SnHgS2 [No. 160]
functional: r2SCAN+rVV10
remark: without LO-TO splitting
highest-frequency Γ mode without LO–TO splitting: 306 1/cm

Ga4TeSe3 [No. 156], +2.4% uniaxial strain along [11-20]
functional: SevenNet-l3i5+D3(BJ) (machine-learned potential)
remark: without LO-TO splitting
highest-frequency Γ mode without LO–TO splitting: 271 1/cm

HfAu3 [R-3m]
functional: PET-OMat-S (machine-learned potential)
remark: without LO-TO splitting
highest-frequency Γ mode without LO–TO splitting: 133 1/cm

ScCu2InO4 [No. 164], +2% biaxial strain in the (0001) plane, other dimensions held
functional: r²SCAN
remark: without LO-TO splitting
highest-frequency Γ mode without LO–TO splitting: 710 1/cm